Simulation summary

PBEsol, with the gap widened to HSE06's gives CuAu-ordered AlGaN2 an optical dielectric constant ε_∞ with the gap opened to match HSE06 of 4.6 and a static dielectric constant ε_0 with a scissor correction to the HSE06 gap of 8.7.

PBEsol, with the gap widened to HSE06's gives Sn3BaS4 (Pm) an optical dielectric constant ε_∞ with the gap opened to match HSE06 of 9.5 and a static dielectric constant ε_0 with a scissor correction to the HSE06 gap of 25.6.